Computed values

| Crystal | Space group | Case | Method | Remark | Result |
|---|---|---|---|---|---|
| CaCoF$_5$ | C2/m, no. 12 | - | DFT-r2SCAN | - | max. atomic spin moment m$_s$ 3.219 Bohr magnetons |
| Rb$_2$MnI$_6$ | Fm-3m, no. 225 | in the unit cell of K$_2$MnI$_6$ | HSEsol | - | max. atomic spin moment m$_s$ 4.024 Bohr magnetons |
| Gd$_3$SbO$_3$ | C2/m, no. 12 | at 5 GPa | DFT-HSE06 | not the ground state | max. atomic spin moment m$_s$ 6.926 Bohr magnetons |
| KNiGaF$_6$ | P312, no. 149 | - | DFT-r2SCAN | - | max. atomic spin moment m$_s$ 1.758 Bohr magnetons; median optical transition energy 15.08 eV |
| Mn3AsCl2Br | Pm | -1.5% biaxial strain in the (010) plane | DFT-HSE06 | - | max. atomic spin moment m$_s$ 4.544 Bohr magnetons |
| SrBiFeNbO$_6$ | R3, no. 146 | - | mBEEF | - | max. atomic spin moment m$_s$ 3.649 Bohr magnetons |
| ReTe$_2$Cl$_{12}$ | P-1, no. 2 | +1.2% uniaxial deformation along [001] | r²SCAN+rVV10 | - | max. atomic spin moment m$_s$ 2.395 Bohr magnetons; E$_{strained}$ − E$_{unstrained}$ 0.133 meV atom⁻¹; σ (uniaxial, tension positive) 0.258 GPa |
| VIn$_3$O$_6$ | R3, no. 146 | opposite spins on successive (10-11) layers | mBEEF | - | max. atomic spin moment m$_s$ 1.899 Bohr magnetons |
| MoTlO$_4$ | Cmmm, no. 65 | - | DFT-HSE06 | - | max. atomic spin moment m$_s$ 0.908 Bohr magnetons |
| RuGaO$_3$ | R-3, no. 148 | - | DFT-HSE06 | - | max. atomic spin moment m$_s$ 0.889 Bohr magnetons |
| NdSF | P4/nmm | - | DFT-HSE06 | - | max. atomic spin moment m$_s$ 2.839 Bohr magnetons; median optical transition energy 7.376 eV |
| NiPtF$_6$ | P312, no. 149 | - | TPSS | - | max. atomic spin moment m$_s$ 1.671 Bohr magnetons |
| Gd$_2$CN$_2$O$_2$ | P-3m1, no. 164 | biaxially strained by -0.75% in the (0001) plane | PBEsol+U | - | max. atomic spin moment m$_s$ 6.848 Bohr magnetons |
| Ca$_2$OsBiO$_6$ | R-3, no. 148 | biaxially strained by -3% in the (0001) plane | DFT (LDA) | - | max. atomic spin moment m$_s$ 1.725 Bohr magnetons |
| Ca$_6$CrSO$_7$ | F-43m, no. 216 | - | DFT-PBEsol | - | max. atomic spin moment m$_s$ 1.817 Bohr magnetons; isotropic Poisson ratio (VRH) 0.256; longitudinal sound velocity v$_l$ (polycrystalline) 7.393 km/s; speed of sound (shear waves, polycrystal) 4.232 km/s; Debye temperature from elastic constants 569.6 K |
| cubic perovskite TlNiF$_3$ | - | - | TM | not the ground state | max. atomic spin moment m$_s$ 1.780 Bohr magnetons |